Calculated properties

Task: estimate the LAK on r²SCAN geometries result for an O atom (bonded to 3 In and 1 Zn; 3.29 Å from the defect) at an O vacancy holding one H (charge +1; as H on metal; the missing O was bonded to 2 In and 2 Zn; nearest metals Zn at 1.9 Å, In at 2.2 Å, In at 2.3 Å, Zn at 2.7 Å and In at 3.8 Å) in amorphous In-Zn mixed oxide with a molar In-to-Zn ratio of 5:1 (remark: such values missed their lab check; a learned potential made the glass; the sign means little, as η is near 1).
Answer: quadrupole coupling C_Q of ¹⁷O 2.60 MHz

Q: What does ωB97X-D3(BJ) give for the reactant adduct in the vapor-phase ligand-exchange step TaF5 + SiCl(CH3)3 → TaClF4 + SiF(CH3)3 (singlet)?
A: The Ta-F distance (bond that the reaction breaks) is 1.90 Å, the Ta-F Mayer bond order (bond that the reaction breaks) is 0.95, the Si-Cl distance (bond that the reaction breaks) is 2.15 Å, the Si-Cl Mayer bond order (bond that the reaction breaks) is 0.83, the Ta-Cl distance (bond that the reaction forms) is 2.68 Å and the Ta-Cl Mayer bond order (bond that the reaction forms) is 0.37.

Task: estimate the r²SCAN molecular dynamics result for one impact of a neutral 50 eV Ar atom on amorphous SiO2 covered with Si-CH3 at 4.1 per 100 Å² (incident along the normal, on a line that passes 0.98 Å from H 1.2 Å above the top and 1.54 Å from H 1.4 Å above the top, slab at 0 K, depths below the host's highest atom, negative above it) (remark: the slab is thin for this impact; one trajectory, not a mean; a learned potential made the glass).
Answer: depth of the projectile (at 0.8 fs) -3.99 Å, depth of the projectile (at 5 fs) -3.34 Å, depth of the projectile (at 9.2 fs) -2.70 Å, depth of the projectile (at 13.6 fs) -2.05 Å, depth of the projectile (at 18 fs) -1.43 Å and depth of the projectile (at 22.8 fs) -0.82 Å

Q: What does HSE06 hybrid DFT give for Sn at the Ga position neighboring a N vacancy in wurtzite GaN (P63mc) (charge +1, spin 1/2, about C1 symmetry, nucleus: Ga with 3 N at 1.92 to 1.96 Å, with the most spin) (remark: the isotropic part lacks core polarization)?
A: The principal ⁶⁹Ga hyperfine value (smallest in size) is 663 MHz, the principal ⁶⁹Ga hyperfine value (middle in size) is 665 MHz and the principal ⁶⁹Ga hyperfine value (largest in size) is 781 MHz.